Simulation summary

PET-MAD-S 1.6 (machine-learned potential) run on La4SbAs2Te (P2/m) finished: B0 = 54 GPa
r²SCAN run on Ag3Rh3Cu6Al4 (Cm) finished: density of states N(E) averaged over approximately EF ± 0.4 eV = 0.291 states/eV per atom, polycrystalline shear modulus in the Voigt-Reuss-Hill approximation = 50.59 GPa, VRH-averaged elastic modulus E = 136.5 GPa, Poisson's ratio from the Hill-averaged bulk and shear moduli = 0.349, longitudinal sound velocity vl (polycrystalline) = 5.059 km/s, transverse elastic wave velocity in the polycrystal = 2.436 km/s
SOGGA11 run on CoPt3 (C2/m), spins up-down-up-down finished: calculated band gap = 0.00 eV
r²SCAN run on SrRuTeO6 (P312), -2.25% biaxial strain in the (0001) plane finished: total magnetic moment per atom = 0.22 μB/atom
PET-OMAD-S (machine-learned potential) run on La2Cu2Au3 (C2/m), at 3 GPa finished: V/N = 19.6 Å3/atom
PET-MAD-S 1.6+D3(BJ) (machine-learned potential) run on C6H14Se5 (C2), at 3 GPa finished: V/N = 10.7 Å3/atom
PET-MAD-S 1.6 (machine-learned potential) run on InGa3Sb3As7 (R3m) (remark: without LO-TO splitting) finished: top zone-centre optical mode = 274 cm⁻¹
MS-B86bl run on Hf2IrSi2 (P4/mbm), +1.5% shear strain between [100] and [001] finished: density of states N(E) averaged over approximately EF ± 0.2 eV = 0.401 states/eV per atom
GGA-PBEsol run on Ti4NbN4 (I4/m) finished: V/N = 10.5 Å3/atom
vdW-DF-C09 run on W4NbMo5 (P4/mmm) (remark: doubtful: it includes the strain energy of another functional's geometry) finished: formation energy per atom = -0.04 eV/atom
TM run on TaV2N3 (R32) finished: formation energy per atom = -1.26 eV/atom
LDA run on C34H24S2 (C2/c) finished: calculated band gap = 0.81 eV
PBEsol+DMFT run on CaSr2PdO5 (Immm) finished: largest long-lived d-shell local moment in the paramagnetic state = 0.000 Bohr magnetons, highest instantaneous on-site magnetic moment of the d electrons = 1.096 Bohr magnetons
GGA-PBEsol run on Na4Li4HfSnO8 (P-1) finished: V/N = 11.9 Å3/atom
r²SCAN run on Li4AuCu3 (Pmm2) finished: density = 6.161 g/cm^3, nearest-neighbor distance averaged over all atoms = 2.560 Å, a-axis lattice constant = 2.618 Å, lattice parameter b = 4.292 Å, c-axis length = 9.964 Å, ⟨d⟩ from the Li site to its 7 NNs = 2.649 Å
r²SCAN run on TaMo15 (Pm-3m) finished: a-axis lattice constant = 6.317 Å, density = 10.68 g/cm^3, nearest-neighbor distance averaged over all atoms = 2.727 Å, smallest first-neighbour distance of tantalum = 2.751 Å, largest Ta–ligand distance in the first coordination shell = 2.751 Å